Simulation summary

Formula  Case  Method  Remark  Average length of the stretching bonds [angstrom]
(101) surface of α-cristobalite SiO₂ with 4.9 Q³ silanols/nm²  band of the Si-O stretch of OH bonded to Si (one mode per cell) at the reacting site after the step O-H* + InMe3 → O-InMe2* + CH4, cell area 1.6 nm²  rev-vdW-DF2  the product may have lower forms  1.642